trigonal FeH6LiNa2 [P-3m1], ++− spin pattern; DFT-LDA; magnetic moment per atom 0.0 μB per atom